Calculated properties

| Formula | Space group | Method | Computed electronic band gap [eV] |
|---|---|---|---|
| tetragonal NpTa$_{2}$O$_{6}$ | P4/mmm | DFT (r2SCAN) | 0.0 |